Computed values

According to r2SCAN, HfVCo2 (Fm-3m) has a magnetization M of 0.80 μB/atom.
According to r2SCAN, NaYCu2O4 (P4/mmm) has a heat of formation of -1.89 eV per atom.
At the r2SCAN+rVV10 level, CsZn2(BO3)F2 (P321) shows a heat of formation of -2.39 eV per atom.
According to DD-RSH-CAM, MgAl2TiO6 (R3) has a calculated VBM–CBM gap of 7.08 eV.
At the r2SCAN level, WReOs2B2 (P3m1) shows a heat of formation of -0.19 eV per atom.
According to PBE, BiOF (P4mm) has a magnetization M of 0.00 μB/atom.
According to r2SCAN, NaLaNi2O6 (P3m1) has a calculated minimum direct energy gap of 1.79 eV.
At the PBEsol+DMFT at 600 K with U = 7.3 eV level, Cs3V2Br9 (P63/mmc) (u: 7.3, double counting: following, kelvin: 600) shows a minimum of the magnetic-ion character at the VBM and at the CBM (DMFT, 0 if gapless or if the gap is set by a wide band) of 77 %.